Calculated properties

In experiments on ZrAl3 (phase not stated), the work function is 3.31 eV (1400 K, approximate). At the r²SCAN level, a (110)-oriented L12 zirconium trialuminide surface (space group Pm-3m) (a half layer of ZrAl termination above 2 Al) shows an electron work function of 3.99 eV.